When the reaction Si-H* + Zr(NEtMe)4 → Si-NEtMe* + ZrH(NEtMe)3 (ligand's swap with surface hydrogen) on dimerized silicon (100)-(2×1) with one Si–H bond per dimer atom (slab area 1.18 nm² per cell) is calculated with r2SCAN+rVV10 (remark: its k-points omit Γ, so the gap may be too wide), the calculated pre-reaction bandgap of the thin slab with surface states included is 1.69 eV and the calculated E_LUMO − E_HOMO of the thin slab after the step (surface states counted, any volatile product removed) is 1.55 eV.